Relaxed structures from a DFT study of a Si dangling bond (backed by two Si and one Ge) near the interface of SiO2 on Si0.75Ge0.25(110) strained to Si

They can include metastable forms and reference structures, such as a clean host or a free molecule. Learned potentials proposed many of the starting structures, and made any amorphous part.

A reaction's end (Ge24H6O73Si128), relaxed in r2SCAN:
231
Lattice="10.8886 0 0 0 11.5491 0 -0.1192 0.8476 31.2664" pbc="T T T"
Si 1.512 4.124 0.543
Si 1.47 0.321 0.604
Si 7.886 2.261 0.631
Si 6.462 4.138 0.552
Si 7.893 6.002 0.615
Si 2.874 2.209 0.72
Si 2.888 6.052 0.662
Si 1.471 7.905 0.654
Si 2.725 9.893 0.69
Si 6.664 0.25 0.829
Si 6.724 8.026 0.827
Si 8.075 9.938 0.794
Si 9.485 2.211 2.42
Si 0.012 4.126 2.444
Si 9.478 6.024 2.418
Si -0.009 0.308 2.5
Ge 0.011 7.943 2.563
Si 9.54 9.921 2.61
Ge 5.736 4.491 2.712
Si 4.041 6.132 2.707
Si 3.974 9.934 2.687
Si 5.394 0.224 2.774
Si 3.879 1.967 2.79
Ge 5.414 8.063 2.784
H 4.639 3.259 3.152
Si 8.179 2.2 4.447
Si 1.285 4.158 4.471
Si 8.239 6.072 4.488
Si 1.189 0.224 4.556
Si 6.796 0.302 4.631
Si 2.684 6.038 4.6
Si 1.301 7.93 4.601
Ge 2.642 9.893 4.639
Ge 8.194 9.912 4.6
Ge 2.541 2.152 4.696
Si 6.912 4.15 4.711
Si 6.83 7.959 4.671
Si 10.829 0.234 6.53
Ge 9.467 2.173 6.476
Ge -0.014 4.154 6.487
Si 4.083 6.049 6.507
Si 9.512 6.099 6.47
Si 5.459 0.255 6.563
Ge 4.077 2.202 6.589
Si 5.461 4.148 6.556
Si -0.012 7.986 6.552
Si 5.439 7.975 6.57
Si 4.082 9.898 6.563
Si 9.501 9.879 6.59
Ge 8.122 6.06 8.42
Ge 1.345 0.268 8.474
Si 6.792 0.266 8.493
Si 2.702 2.223 8.533
Si 8.125 2.192 8.465
Si 1.335 4.109 8.477
Si 6.768 4.101 8.494
Ge 2.719 6.051 8.476
Si 1.342 8 8.482
Si 6.744 8.001 8.53
Si 2.742 9.877 8.504
Si 8.139 9.892 8.505
Si 9.488 2.189 10.393
Si -0.012 4.087 10.408
Si 4.074 6.085 10.435
Ge 9.541 6.062 10.399
Si 0.017 8.019 10.434
Si 9.512 9.9 10.417
Si -0.035 11.821 10.44
Ge 5.407 11.817 10.449
Si 4.012 2.204 10.469
Ge 5.417 4.126 10.465
Si 5.427 7.986 10.484
Si 4.037 9.865 10.474
Si 8.135 2.194 12.325
Si 2.678 2.189 12.399
Si 1.317 4.103 12.354
Si 6.783 4.096 12.419
Ge 2.675 6.065 12.358
Ge 8.136 6.054 12.389
Si 1.307 8.021 12.411
Si 6.745 7.993 12.439
Si 2.707 9.902 12.421
Ge 8.163 9.9 12.391
Si 1.343 11.807 12.363
Si 6.777 11.837 12.406
Si 4.056 2.175 14.309
Ge 9.52 2.22 14.258
Si 5.426 4.075 14.338
Si 0.009 4.154 14.302
Ge 4.099 6.069 14.337
Si 9.53 6.066 14.315
Si 5.419 11.829 14.327
Si -0.027 7.983 14.361
Si 5.427 8.035 14.398
Si 4.032 9.922 14.393
Si 9.486 9.868 14.381
Ge 0.016 11.784 14.353
Si 1.456 4.102 16.162
Ge 8.08 6.057 16.207
Si 2.778 2.171 16.268
Ge 8.202 2.197 16.278
Si 6.739 4.095 16.277
Si 2.729 6.038 16.271
Si 8.08 9.912 16.268
Si 6.756 11.831 16.26
Si 1.353 11.852 16.341
Ge 1.307 7.976 16.371
Si 6.694 8.022 16.392
Si 2.712 9.926 16.383
Si 0.191 4.199 18.082
Si 9.518 5.944 18.067
Si 4.112 2.183 18.222
Si 9.667 2.331 18.189
Si 5.44 4.113 18.248
Si 4.034 5.997 18.212
Si 9.411 9.975 18.178
Si 5.455 11.803 18.219
Si 10.666 7.979 18.261
Si -0.033 11.816 18.268
Si 5.293 7.95 18.371
Si 4.006 9.978 18.386
H 3.186 2.17 19.395
O 8.625 2.757 19.397
O 8.599 5.509 19.371
O 1.048 4.343 19.5
O 6.441 11.746 19.54
O 6.383 4.112 19.609
O 3.096 6.006 19.565
O 8.529 10.113 19.57
O 0.858 11.588 19.634
O 6.111 7.682 19.799
O 3.13 10.276 19.764
Si 7.962 4.133 19.951
Si 1.913 5.349 20.44
Si 0.279 7.934 20.544
Si 7.43 10.873 20.473
Si 1.779 10.655 20.591
O 1.007 6.555 21.023
O 1.083 9.262 21.017
H 9.843 7.973 21.191
Si 6.117 8.2 21.327
O 6.649 9.729 21.31
O 8.271 4.132 21.51
O 8.092 11.907 21.522
O 2.519 4.528 21.678
O 4.634 8.224 21.995
O 1.982 11.478 21.955
O 6.997 7.223 22.295
O 3.12 2.119 22.592
O 4.973 4.003 22.589
Si 3.377 3.708 22.747
Si 7.716 0.849 23.017
O 6.622 2.03 23.02
Si 8.741 4.612 22.96
O 9.199 6.173 23.016
Si 2.106 0.996 23.161
O 9.989 3.734 23.457
Si 8.113 7.287 23.488
O 0.73 1.706 23.637
Si 6.101 3.432 23.619
Si 4.455 8.348 23.603
O 8.43 8.882 23.655
O 9.053 1.29 23.781
O 7.389 4.388 23.847
O 7.032 11.18 23.795
O 3.214 9.291 23.975
Si 10.233 2.305 24.184
O 4.135 6.873 24.214
O 5.832 8.936 24.239
O 2.948 4.074 24.275
Si 7.24 9.723 24.413
O 2.702 11.79 24.467
H 0.364 9.234 24.839
O 0.79 10.093 24.807
O 7.836 6.865 25.049
Si 2.389 10.277 24.963
O 5.351 3.286 25.058
Si 3.903 3.817 25.569
Si 3.623 6.715 25.748
O 10.148 2.552 25.791
O 2.019 6.978 25.837
O 7.604 9.924 25.975
O 10.306 7.175 26.111
O 9.091 4.9 26.334
O 4.011 5.252 26.321
Si 8.825 6.495 26.284
H 6.731 0.725 26.503
O 3.259 2.701 26.525
O 2.853 10.031 26.501
O 4.379 7.869 26.578
Si 0.82 7.045 26.918
Si 9.474 3.454 26.956
Si 6.783 10.899 26.996
O 5.302 10.316 27.148
Si 4.075 9.302 27.27
O 8.14 2.807 27.617
O 8.163 7.068 27.636
O 1.367 1.317 27.786
Si 2.647 2.283 27.948
O 0.9 5.758 27.866
O 1.025 8.308 27.891
O 10.48 3.601 28.222
O 7.472 10.852 28.46
O 9.857 12.023 28.53
O 2.177 3.626 28.731
O 9.692 9.422 28.714
O 3.735 1.476 28.84
Si 0.803 4.476 28.821
O 7.34 4.972 28.837
O 3.864 8.933 28.835
Si 0.528 12.129 28.949
O 5.925 2.831 29.034
Si 7.441 3.378 28.968
Si 7.416 6.566 28.975
O 5.922 7.2 29.036
Si 0.368 9.186 29.059
O 1.113 10.625 29.127
Si 8.935 10.805 29.093
Si 4.767 8.015 29.828
Si 4.808 2.064 29.897
O 8.287 2.973 30.303
O 8.302 6.964 30.288
O 0.634 1.336 30.382
O 0.569 4.903 30.366
O 0.497 8.517 30.523
O 3.761 7.008 30.608
O 8.88 10.911 30.7
O 5.533 0.92 30.778
H 3.564 10.763 30.828
O 3.992 3.043 30.898
O 5.502 9.009 30.868

A reaction's end (Ge24H6O73Si128), relaxed in HSE06:
231
Lattice="10.8886 0 0 0 11.5491 0 -0.1192 0.8476 31.2664" pbc="T T T"
Si 1.499 0.325 0.643
Si 1.511 4.098 0.555
Si 7.965 6.084 0.641
Si 7.935 2.17 0.654
Si 2.863 6.043 0.684
Si 1.467 7.906 0.667
Si 2.73 9.885 0.728
Si 2.902 2.208 0.79
Si 8.065 9.943 0.812
Si 6.629 0.227 0.868
Si 6.684 4.141 0.853
Si 6.709 8.039 0.852
Si 0.002 0.308 2.517
Si 9.497 2.208 2.47
Si 0.018 4.126 2.461
Si 9.493 6.028 2.472
Ge 0.013 7.955 2.58
Si 9.539 9.931 2.621
Si 4.026 6.052 2.719
Si 3.99 9.911 2.711
Si 5.347 0.253 2.796
Si 4.05 2.186 2.8
Ge 5.404 4.13 2.826
Ge 5.393 7.998 2.805
Si 1.234 0.274 4.549
Si 8.16 2.198 4.472
Si 1.283 4.166 4.492
Si 8.203 6.047 4.499
Si 6.786 0.294 4.625
Si 2.667 6.051 4.607
Si 1.298 7.946 4.618
Ge 2.643 9.906 4.648
Ge 8.185 9.908 4.604
Ge 2.609 2.204 4.652
Si 6.861 4.134 4.67
Si 6.827 7.947 4.679
Si 10.849 0.246 6.513
Ge 9.466 2.172 6.483
Ge -0.021 4.155 6.496
Si 4.082 6.046 6.504
Si 9.497 6.093 6.466
Si 5.459 0.26 6.564
Ge 4.077 2.212 6.594
Si 5.471 4.149 6.559
Si 5.434 7.974 6.573
Si 10.862 7.984 6.554
Si 4.085 9.902 6.569
Si 9.512 9.892 6.582
Ge 8.122 6.066 8.422
Ge 1.346 0.269 8.471
Si 6.792 0.268 8.49
Si 2.701 2.225 8.533
Si 8.124 2.192 8.468
Si 1.335 4.109 8.48
Si 6.774 4.104 8.493
Ge 2.717 6.054 8.472
Si 1.338 8.001 8.476
Si 6.747 8.011 8.525
Si 2.74 9.876 8.502
Si 8.145 9.901 8.496
Si 9.489 2.19 10.39
Si -0.012 4.087 10.406
Si 4.077 6.09 10.427
Ge 9.546 6.066 10.395
Si 0.019 8.025 10.428
Si 9.513 9.903 10.409
Si -0.036 11.822 10.435
Ge 5.404 11.817 10.443
Si 4.01 2.204 10.464
Ge 5.415 4.127 10.457
Si 5.43 7.99 10.478
Si 4.036 9.863 10.469
Si 8.134 2.195 12.315
Si 1.32 4.103 12.346
Ge 2.675 6.069 12.348
Si 2.677 2.189 12.39
Si 6.784 4.096 12.408
Ge 8.136 6.056 12.38
Si 1.308 8.026 12.402
Si 6.744 7.996 12.433
Si 2.709 9.903 12.414
Ge 8.163 9.902 12.382
Si 1.345 11.806 12.351
Si 6.777 11.838 12.398
Ge 9.525 2.22 14.244
Si 4.057 2.173 14.293
Si 5.424 4.073 14.321
Si 0.012 4.157 14.291
Ge 4.102 6.07 14.326
Si 9.535 6.067 14.301
Si -0.025 7.984 14.348
Ge 0.019 11.781 14.34
Si 5.419 11.829 14.316
Si 5.428 8.039 14.391
Si 4.033 9.924 14.382
Si 9.486 9.866 14.371
Si 1.463 4.101 16.144
Si 2.782 2.17 16.25
Si 6.744 4.092 16.249
Ge 8.078 6.059 16.187
Si 6.757 11.829 16.245
Ge 8.204 2.196 16.262
Si 2.731 6.038 16.261
Si 8.079 9.912 16.255
Si 1.359 11.852 16.325
Ge 1.306 7.976 16.358
Si 6.691 8.024 16.386
Si 2.712 9.926 16.367
Si 9.52 5.94 18.042
Si 0.195 4.2 18.06
Si 4.121 2.182 18.195
Si 9.675 2.332 18.167
Si 5.452 4.106 18.216
Si 4.042 5.985 18.196
Si 10.657 7.979 18.241
Si 9.411 9.98 18.163
Si -0.028 11.818 18.247
Si 5.454 11.797 18.2
Si 5.284 7.948 18.364
Si 4 9.979 18.37
O 8.606 5.5 19.345
H 3.199 2.177 19.369
O 8.646 2.754 19.383
O 1.047 4.345 19.479
O 6.432 11.731 19.523
O 6.398 4.098 19.57
O 3.119 5.966 19.555
O 8.534 10.128 19.553
O 0.859 11.595 19.614
O 3.127 10.289 19.745
O 6.089 7.684 19.797
Si 7.972 4.126 19.924
Si 1.918 5.339 20.421
Si 0.286 7.93 20.518
Si 7.426 10.871 20.456
Si 1.774 10.661 20.569
O 1.029 6.56 20.988
O 1.082 9.263 20.978
H 9.86 7.959 21.184
Si 6.114 8.2 21.323
O 6.657 9.721 21.292
O 8.267 4.134 21.485
O 8.075 11.906 21.51
O 2.497 4.519 21.672
O 1.955 11.47 21.945
O 4.639 8.231 22.004
O 6.995 7.228 22.293
O 3.077 2.109 22.58
O 4.945 3.972 22.572
Si 3.35 3.691 22.736
Si 8.718 4.603 22.939
Si 7.697 0.835 23.006
O 6.607 2.015 23.017
O 9.181 6.16 23.011
Si 2.072 0.983 23.153
O 9.952 3.715 23.451
Si 8.105 7.278 23.489
O 0.697 1.689 23.634
Si 6.078 3.417 23.6
Si 4.456 8.348 23.608
O 8.426 8.869 23.663
O 9.028 1.271 23.78
O 7.358 4.386 23.811
O 7.016 11.16 23.775
O 3.228 9.305 23.979
Si 10.202 2.29 24.18
O 4.107 6.882 24.216
O 5.836 8.916 24.25
O 2.935 4.058 24.266
Si 7.237 9.714 24.41
O 2.678 11.789 24.461
H 0.4 9.2 24.83
O 0.805 10.065 24.836
O 5.339 3.279 25.042
Si 2.4 10.277 24.972
O 7.841 6.854 25.051
Si 3.894 3.808 25.555
Si 3.607 6.709 25.75
O 10.116 2.542 25.785
O 2.006 6.967 25.865
O 7.603 9.94 25.965
O 10.296 7.155 26.142
O 9.07 4.888 26.342
O 4.004 5.243 26.302
Si 8.815 6.481 26.293
H 6.669 0.719 26.48
O 3.259 2.699 26.523
O 2.888 10.034 26.502
O 4.373 7.849 26.585
Si 0.81 7.046 26.947
Si 9.469 3.448 26.96
Si 6.78 10.902 26.991
O 5.328 10.271 27.197
Si 4.086 9.278 27.285
O 8.143 2.812 27.647
O 8.138 7.041 27.644
O 1.393 1.317 27.819
O 0.891 5.781 27.917
O 1.009 8.323 27.9
Si 2.663 2.297 27.955
O 10.494 3.604 28.204
O 7.502 10.903 28.435
O 9.886 12.042 28.575
O 2.187 3.646 28.719
O 9.694 9.446 28.735
O 3.763 1.514 28.847
Si 0.805 4.474 28.832
O 3.868 8.889 28.845
O 7.39 4.963 28.944
Si 7.469 3.368 29.012
Si 7.43 6.56 29.006
Si 0.558 12.133 28.985
O 5.948 2.857 29.104
O 5.924 7.15 29.095
Si 0.367 9.197 29.076
O 1.127 10.625 29.148
Si 8.943 10.831 29.104
Si 4.81 2.084 29.934
Si 4.769 7.995 29.856
O 8.319 2.932 30.332
O 8.316 6.991 30.305
O 0.679 1.333 30.416
O 0.562 4.86 30.383
O 0.492 8.527 30.537
O 3.782 6.994 30.661
O 8.842 10.92 30.707
O 5.517 0.925 30.805
O 3.996 3.062 30.93
O 5.515 9.002 30.872
H 3.56 10.752 30.861
H 5.588 5.032 31.006

A reaction's end (Ge24H6O73Si128), relaxed in HSE06:
231
Lattice="10.8886 0 0 0 11.5491 0 -0.1192 0.8476 31.2664" pbc="T T T"
Si 1.492 0.33 0.639
Si 7.875 2.276 0.647
Si 1.524 4.085 0.552
Si 6.38 4.081 0.565
Si 8.065 5.628 0.636
Si 2.868 6.032 0.681
Si 1.471 7.895 0.666
Si 2.712 9.888 0.736
Si 2.912 2.2 0.785
Si 8.097 10.039 0.817
Si 6.629 0.294 0.876
Si 6.542 8.315 0.913
H 7.336 6.987 1.133
Si 9.476 2.207 2.44
Si -0.002 0.316 2.514
Si 0.058 4.081 2.48
Si 9.544 5.97 2.475
Ge 0.008 7.94 2.566
Si 9.551 9.926 2.632
Si 4.034 6.01 2.711
Si 3.928 9.963 2.744
Si 5.336 0.269 2.799
Si 4.064 2.22 2.797
Ge 5.483 4.129 2.758
Ge 5.282 8.033 2.859
Si 8.167 2.2 4.462
Si 1.301 4.152 4.511
Si 8.2 6.032 4.476
Si 1.216 0.293 4.557
Si 6.782 0.303 4.622
Si 2.672 6.045 4.601
Si 1.292 7.937 4.612
Ge 8.176 9.914 4.601
Ge 2.628 2.198 4.654
Si 6.858 4.125 4.659
Si 6.827 7.947 4.656
Ge 2.602 9.922 4.681
Si 10.837 0.257 6.52
Ge 9.454 2.176 6.485
Ge 10.861 4.155 6.497
Si 4.084 6.044 6.5
Si 9.489 6.096 6.454
Si 10.858 7.981 6.549
Si 5.462 0.258 6.566
Ge 4.084 2.208 6.599
Si 5.473 4.148 6.552
Si 5.437 7.971 6.562
Si 4.084 9.9 6.571
Si 9.511 9.892 6.578
Ge 8.119 6.065 8.415
Ge 1.345 0.268 8.47
Si 6.793 0.266 8.492
Si 2.7 2.225 8.531
Si 8.117 2.196 8.47
Si 1.332 4.11 8.479
Si 6.767 4.106 8.493
Ge 2.717 6.054 8.468
Si 1.336 8 8.472
Si 6.746 8.011 8.519
Si 2.74 9.874 8.504
Si 8.146 9.899 8.494
Si 9.487 2.19 10.389
Si -0.012 4.086 10.407
Si 4.075 6.09 10.426
Ge 9.545 6.065 10.389
Si 0.019 8.024 10.426
Si 9.514 9.902 10.408
Si -0.036 11.822 10.434
Ge 5.403 11.816 10.443
Si 4.008 2.204 10.464
Ge 5.413 4.128 10.459
Si 5.429 7.99 10.474
Si 4.034 9.862 10.471
Si 8.134 2.195 12.316
Si 1.319 4.103 12.346
Ge 2.675 6.069 12.348
Si 2.676 2.188 12.39
Si 6.783 4.095 12.408
Ge 8.136 6.055 12.377
Si 1.307 8.025 12.402
Si 6.744 7.995 12.43
Si 2.708 9.902 12.415
Ge 8.162 9.901 12.381
Si 1.344 11.806 12.351
Si 6.776 11.838 12.398
Ge 9.524 2.219 14.246
Si 4.057 2.172 14.293
Si 5.425 4.072 14.321
Si 0.013 4.156 14.292
Ge 4.102 6.07 14.326
Si 9.534 6.067 14.299
Si -0.026 7.983 14.348
Ge 0.019 11.78 14.341
Si 5.42 11.828 14.317
Si 5.428 8.038 14.39
Si 4.033 9.923 14.383
Si 9.486 9.865 14.37
Si 1.464 4.101 16.146
Si 6.744 4.092 16.25
Ge 8.078 6.058 16.185
Si 6.757 11.828 16.247
Si 2.783 2.169 16.25
Ge 8.204 2.195 16.264
Si 2.732 6.038 16.262
Si 8.079 9.911 16.254
Si 1.36 11.851 16.325
Ge 1.306 7.975 16.358
Si 6.691 8.023 16.386
Si 2.713 9.925 16.368
Si 9.521 5.941 18.04
Si 0.197 4.2 18.062
Si 4.122 2.18 18.197
Si 9.675 2.332 18.171
Si 5.452 4.105 18.217
Si 4.043 5.984 18.198
Si 10.658 7.979 18.241
Si 9.412 9.98 18.161
Si -0.028 11.818 18.247
Si 5.455 11.795 18.203
Si 5.288 7.946 18.368
Si 4.002 9.976 18.372
O 8.604 5.502 19.342
H 3.199 2.175 19.369
O 8.65 2.756 19.389
O 1.048 4.346 19.481
O 6.431 11.727 19.527
O 6.399 4.097 19.571
O 3.119 5.966 19.556
O 8.536 10.127 19.553
O 0.86 11.595 19.613
O 3.127 10.286 19.745
O 6.094 7.682 19.801
Si 7.973 4.129 19.925
Si 1.919 5.34 20.423
Si 0.286 7.93 20.519
Si 7.429 10.869 20.458
Si 1.774 10.66 20.569
O 1.03 6.561 20.989
O 1.081 9.264 20.98
H 9.86 7.957 21.185
Si 6.12 8.197 21.328
O 6.666 9.717 21.296
O 8.265 4.145 21.487
O 8.079 11.906 21.51
O 2.499 4.521 21.674
O 1.958 11.471 21.942
O 4.642 8.233 22.003
O 6.993 7.226 22.306
O 3.081 2.11 22.578
O 4.948 3.975 22.574
Si 3.353 3.693 22.737
Si 8.718 4.606 22.943
Si 7.701 0.837 23.006
O 6.612 2.018 23.014
O 9.182 6.163 23.026
Si 2.075 0.985 23.149
O 9.953 3.715 23.446
Si 8.103 7.278 23.505
O 0.699 1.691 23.629
Si 6.081 3.418 23.601
Si 4.458 8.35 23.607
O 8.427 8.869 23.669
O 9.032 1.271 23.781
O 7.359 4.387 23.816
O 7.018 11.164 23.775
O 3.227 9.304 23.976
Si 10.206 2.293 24.177
O 4.111 6.883 24.215
O 2.938 4.058 24.268
O 5.836 8.921 24.252
Si 7.238 9.718 24.41
O 2.679 11.79 24.457
H 0.397 9.201 24.818
O 0.803 10.067 24.828
O 5.341 3.275 25.042
Si 2.397 10.278 24.966
O 7.842 6.861 25.071
Si 3.898 3.807 25.557
Si 3.612 6.708 25.748
O 10.125 2.547 25.782
O 2.01 6.961 25.864
O 7.606 9.943 25.965
O 10.302 7.149 26.146
O 9.066 4.886 26.35
O 4.012 5.243 26.301
Si 8.82 6.482 26.31
H 6.687 0.728 26.486
O 3.262 2.698 26.524
O 2.884 10.036 26.497
O 4.373 7.854 26.581
Si 0.818 7.043 26.948
Si 9.472 3.445 26.96
Si 6.784 10.908 26.988
O 5.325 10.286 27.178
Si 4.088 9.287 27.273
O 8.156 2.788 27.645
O 8.169 7.048 27.675
O 1.388 1.315 27.813
O 0.903 5.784 27.927
O 1.018 8.325 27.895
Si 2.663 2.289 27.953
O 10.499 3.605 28.202
O 7.499 10.889 28.436
O 9.886 12.034 28.567
O 2.188 3.638 28.719
O 9.699 9.438 28.74
O 3.756 1.49 28.841
Si 0.81 4.47 28.834
O 3.881 8.905 28.837
O 7.374 4.947 28.868
Si 7.458 3.353 28.998
Si 7.417 6.534 29.004
Si 0.557 12.132 28.982
O 5.943 2.818 29.055
O 5.925 7.158 29.057
Si 0.375 9.195 29.074
Si 8.945 10.824 29.095
O 1.128 10.625 29.152
Si 4.769 7.981 29.829
Si 4.812 2.071 29.917
O 8.3 2.952 30.333
O 8.286 6.928 30.348
O 0.672 1.336 30.411
O 0.561 4.855 30.386
O 0.504 8.518 30.531
O 3.768 7.017 30.645
O 8.844 10.915 30.7
O 5.529 0.929 30.808
O 5.558 8.982 30.834
O 3.984 3.041 30.906
H 3.579 10.745 30.898
